Formula; Space group; System; Theory; Remark; Result
Pd8Al; I4/mmm; -; r2SCAN; -; E_form -0.31 eV/atom
CaBAsO5; P3121; -; HSE06; -; calculated energy gap 5.26 eV
CuCr2S4; I41/amd; -1% biaxial strain in the (001) plane; optB88-vdW; -; "density of states within about 0.4 eV of the Fermi energy 0.408 states/eV per atom; spin polarization around the Fermi energy 79.72 %; largest local magnetic moment (spin contribution) 2.720 μ_B"
Pt6Cu2Zn; Fmmm; on the lattice of Au6Cu2Zn; PBEsol; -; "density of states within about 0.2 eV of the Fermi energy 1.065 states/eV per atom; Voigt–Reuss–Hill shear modulus 42.73 GPa; Hill-averaged Young's modulus 116.2 GPa; Poisson's ratio (Hill) 0.360; longitudinal sound speed in the polycrystalline material 3.456 km s⁻¹; isotropic aggregate V_S 1.616 km s⁻¹"
Zn5In2S8; I-4m2; -1.6% uniaxial strain along [110]; PBEsol; -; "harmonic mean of the directional hole effective masses 0.519 m0; strain energy E_s 0.788 meV atom⁻¹; σ (uniaxial, tension positive) -0.677 GPa"
FrKMnF5; Pmmm; -; HSE06; -; atomic volume 20.5 Å^3/atom
BaSrAl4S8; C222; +2% biaxial strain in the (100) plane; HSE06; -; "a-axis length 5.890 Å; b lattice parameter 10.99 Å; unit cell dimension c 11.07 Å; ρ_calc 2.731 g cm⁻³; average nearest-neighbour interatomic distance 2.395 Å; smallest first-neighbour distance of strontium 3.189 Å"
ZrCoCu4; F-43m; -; EAM (force field); without LO-TO splitting; top zone-centre optical mode 407 cm-1